Computed values

Within DFT-r2SCAN, the (11-20) AlInCu2O4 surface (space group R-3m, no. 166) (7.7 Å film) is found to have a calculated band gap of 0.51 eV. Within DFT-r2SCAN, the (100) Sn2SSe surface (space group Pmn2_1, no. 31) (4.1 Å film) is found to have an electron affinity of 3.93 eV. zincblende ScN was studied in DFT (LDA) (remark: doubtful), where its hole mass (harmonic mean over directions) equals 1.709 m_e. Within SevenNet-0+D3(BJ) (machine-learned potential), a 2D sheet of BiSbSe3 (space group R3m, no. 160) (1 layer) is found to have a cleavage energy of 0.40 J/m2. ZrHfSr2N4 (space group C2/m, no. 12) was studied in PET-OMAD-S (machine-learned potential) (remark: without LO-TO splitting), where its highest zone-center phonon frequency equals 597 cm-1. Within DFT-r2SCAN, Sr2RbKCl6 (space group Cmmm, no. 65) is found to have a volume of 33.6 Å³/atom. the (100) Cu2CeGe2 surface (space group I4/mmm, no. 139) (4.2 Å film) was studied in DFT-r2SCAN (remark: doubtful: it includes the strain energy of another functional's geometry), where its surface energy equals 1.45 J/m2. Experiment gives MgO (Fm-3m) a shear modulus of 130.2 GPa (periclase (rocksalt), 298 K, adiabatic), a Young's modulus of 300 GPa (298 K), a C11 of 297 GPa (single crystal), a C12 of 95.6 GPa (periclase), a C44 of 156 GPa (cubic, single crystal, 298 K) and a Poisson's ratio of 0.18 (cubic). rocksalt MgO was studied in SevenNet-l3i5 (machine-learned potential), where its shear modulus (Hill average) equals 99.48 GPa, its Young's modulus (Hill average) equals 239.4 GPa, its elastic constant C11 equals 240.3 GPa, its elastic constant C12 equals 81.47 GPa, its elastic constant C44 equals 115.6 GPa and its Poisson's ratio (Hill average) equals 0.203. Within rev-vdW-DF2, the point defect Va_Si^{0} (next to 1 Ge and 3 Si) in SiGe (space group Cm, no. 8) (36-atom cell) is found to have a calculated gap between filled and empty levels of 0.000 eV. Within PBE+D3(BJ), GaCl3 (space group C2/m) is found to have a mean electronic relative permittivity of 3.498 and a long-wavelength refractive index (mean over directions) of 1.870. HfTiTaNbB8 (space group Pmmm) was studied in DFT-PBEsol, where its density of states within about 0.4 eV of the Fermi level equals 0.249 states/eV per atom and its energy of mixing from Ti2TaNbB8 and Hf2TaNbB8 in the Pmmm structure equals 9.574 meV/atom. the (0001) hcp Hf surface (22.7 Å film) was studied in WC (remark: doubtful: it includes the strain energy of another functional's geometry), where its surface energy equals 1.84 J/m2. Within MACE-MPA-0 (machine-learned potential), Mg2Na4Se3S (space group Fmm2, no. 42) is found to have a bulk modulus of 26 GPa. Within DFT-PBEsol, the point defect Va_Ru^{0} in Bi2RuSr (space group C2/m, no. 12) (32-atom cell) (remark: doubtful) is found to have a density of states within about 0.4 eV of the Fermi level of 0.479 states/eV per atom. Within PBE+D3(BJ), the (0001) Bi2O3 surface (space group R-3c, no. 167) (9.2 Å film) (remark: doubtful: it includes the strain energy of another functional's geometry) is found to have a surface energy of 0.50 J/m2. The (001) surface of FeGa3 (space group P42/mnm) (16.2 Å film) was studied in DFT-PBEsol, where its work function equals 4.55 eV.